DFT results

* Sr5CaMg6 in #71: r²SCAN real part of the dielectric function at 633 nm -4.7, optical dielectric constant (imaginary part, 633 nm) 12
* LiGaSiO4 in #146: r2SCAN shifted to the HSE06 gap photon energy at which the direct absorption coefficient reaches 1 μm⁻¹ 6.65 eV, calculated optical absorption onset relative to E_g 0.51 eV, photon energy at which the direct absorption coefficient reaches 10 μm⁻¹ 7.33 eV, absorption coefficient at 589 nm from direct transitions 0.00 per μm, limiting efficiency of a 0.5-micrometre-thick solar cell based on the direct absorption spectrum 0.0 %
* CuTa2(P2O7)3 in P21/c: r2SCAN+U n(O 2p) per atom summed over filled states 5.0, centre of gravity of the occupied O 2p states with respect to the top of the valence band -3.83 eV
* NbOF3 in #63: HSE06 calculated E_g^dir 4.04 eV, bandgap calculated with spin–orbit coupling (SOC) 4.03 eV
* Zr3Fe2Pd2As4 in Pm: r²SCAN elastic constant C44 62.3 GPa, elastic constant C55 54.9 GPa, elastic constant C66 81.0 GPa, elastic constant C15 -3.3 GPa, elastic constant C25 -3.2 GPa, elastic constant C35 -10.1 GPa
* SrRh2Ga5 in #71: r²SCAN n(Rh 4d) per atom summed over filled states 8.4, centre of gravity of the occupied Rh 4d states with respect to the Fermi energy -2.77 eV, n(Ga 4s) per atom summed over filled states 1.1, centre of gravity of the occupied Ga 4s states with respect to the Fermi energy -6.44 eV, n(Ga 4p) per atom summed over filled states 2.1, centre of gravity of the occupied Ga 4p states with respect to the Fermi energy -3.35 eV
* La6Si2ON in Fm-3m: r²SCAN unscreened free-electron (Drude) plasma energy 4.56 eV, lowest-energy plasmon 7.30 eV, total solar absorptance of an opaque surface 46 %, visible light transmittance of a 10 nm film 31 %, ⟨ε_2^inter⟩ (800–2500 nm) 18
* YRh2Ge2 in #129: r²SCAN worst-axis resistivity scaling figure of merit ρ_0 × λ 21.9 ×10⁻¹⁶ Ω m²
* Yb3Pt2Ga9 in #71: r²SCAN Yb 5d PDOS at E_F (states/eV/Yb atom) 0.30, Yb 4f PDOS at E_F (states/eV/Yb atom) 1.22, Pt 5d PDOS at E_F (states/eV/Pt atom) 0.25, Ga 4s PDOS at E_F (states/eV/Ga atom) 0.020, Ga 4p PDOS at E_F (states/eV/Ga atom) 0.18
* Cs3Mo2Br9 in #194: HSE06 maximum magnitude of the atomic-sphere moment μ(Mo) 2.15 μB
* SnBSe3 in #1, Mössbauer signal from 119Sn nuclei: r2SCAN+rVV10 mean IS (vs. CaSnO3 or SnO2) 3.23 mm/s
* Li3Ho2YTe6 in #12: r2SCAN+rVV10 (remark: 4f levels left out) calculated E_g^dir 1.89 eV, bandgap calculated with spin–orbit coupling (SOC) 0.96 eV, calculated direct band gap with SOC 1.77 eV